At the LAK on r2SCAN geometries level, an O atom (bonded to 2 In and 1 Ga; 3.45 Å from the defect) at an O vacancy holding one H (charge +1; as H on metal; the missing O was bonded to 2 In and 1 Ga; nearest metals Ga at 2.0 Å, In at 2.1 Å, In at 2.7 Å, Ga at 3.0 Å and Zn at 3.3 Å) in InGaZnO₄ (amorphous, low density, 5.53 g/cm³) (remark: such values missed their lab check; a learned potential made the glass) shows a nuclear quadrupole coupling constant C_Q of ¹⁷O of 4.78 MHz.